Calculated properties

compound & symmetry & case & theory & remark & result \\
\hline
CdHgPb3Se5 & Imm2 & - & DFT-PBE & - & hole effective mass (harmonic mean over directions) 1.722 m_0 \\
ScInO₃ & R32, No. 155 & - & r²SCAN+rVV10 & - & hole effective mass (harmonic mean over directions) 1.430 m_0 \\
Zn3SSe2 & Cmc21 & -4.5% biaxial strain in the (100) plane & DFT-PBEsol & - & hole effective mass (harmonic mean over directions) 0.316 m_0; E_strained − E_unstrained 32.61 meV atom⁻¹; average in-plane stress (tensile positive) -4.977 GPa \\
ordered ZrGe₀.₅Si₀.₅O₄ & I4̄, No. 82 & under uniaxial strain of -2% in the [100] direction & DFT (LDA) & - & hole effective mass (harmonic mean over directions) 1.348 m_0; E_strained − E_unstrained 3.956 meV atom⁻¹; uniaxial stress (tension positive) -6.083 GPa \\
CdZnBr4 & P2/m & - & DFT-PBE & doubtful & hole effective mass (harmonic mean over directions) 1.197 m_0 \\
HfTiN₂O & Cm, No. 8 & under +2.25% shear between [100] and [010] & DFT-PBE & doubtful: the cells may differ in a second way, such as a distortion that only some of them made, so their differences needn't come from the stated change & hole effective mass (harmonic mean over directions) 0.894 m_0 \\
MgO & - & under biaxial strain of +3% in the (001) plane & DFT-r2SCAN & - & hole effective mass (harmonic mean over directions) 0.873 m_0; E_strained − E_unstrained 15.94 meV atom⁻¹; average in-plane stress (tensile positive) 8.881 GPa \\
ordered W₀.₂₅Mo₀.₇₅S₂ & - & two-dimensional (2D) nanosheet, +1.5% uniaxial strain along the shortest lattice vector & GFN1-xTB (tight binding) & - & hole effective mass (harmonic mean over directions) 1.115 m_0; E_strained − E_unstrained 1.810 meV atom⁻¹; σ_2D (uniaxial, tensile positive) 1.232 N/m \\